Computed values

Q: What does MACE-MPA-0 (machine-learned potential) give for Co₈Pt (I4/mmm, #139) (uniaxial strain ∥ [110]: -0.5%)?
A: The strain energy is 0.179 meV per atom and the applied uniaxial stress (σ > 0 for tension) is -0.992 GPa.